First-principles data

[PBE+D3(BJ)-ATM] SnZrO3 in R3m, -0.5% biaxial strain in the (0001) plane: lowest Γ-point phonon frequency excluding acoustic modes (imaginary reported as negative) = 136.6 1/cm, direction-averaged optical dielectric constant = 5.833, direction-averaged n(0) = 2.415, birefringence (ne − no) = -0.108
[SevenNet-0 (machine-learned potential)] SnSi2Ge3 in Imm2: lowest Γ-point phonon frequency excluding acoustic modes (imaginary reported as negative) = 66.66 1/cm
[EAM (force field)] C15 ZrMo2 in Fd-3m, -0.8% biaxial strain in the (001) plane: lowest Γ-point phonon frequency excluding acoustic modes (imaginary reported as negative) = 123.3 1/cm
[PBE+D3(BJ)] GaAl₂PAs₂ in I4̄m2, +3% biaxial strain in the (001) plane, other dimensions held: lowest Γ-point phonon frequency excluding acoustic modes (imaginary reported as negative) = 83.96 1/cm
[PBE] La2PtPdBi2 in R3m: lowest Γ-point phonon frequency excluding acoustic modes (imaginary reported as negative) = 56.50 1/cm
[PBE] zinc blende ZnS in F4̄3m, +3% biaxial strain in the (001) plane, other dimensions held: lowest Γ-point phonon frequency excluding acoustic modes (imaginary reported as negative) = 234.7 1/cm
[SevenNet-l3i5 (machine-learned potential)] Th3Si2 in P4/mbm, +2% biaxial strain in the (100) plane, other dimensions held: lowest Γ-point phonon frequency excluding acoustic modes (imaginary reported as negative) = 55.22 1/cm
[PBEsol] SnSi₃O₈ in C2/m: lowest Γ-point phonon frequency excluding acoustic modes (imaginary reported as negative) = 172.7 1/cm, direction-averaged optical dielectric constant = 3.792, direction-averaged n(0) = 1.947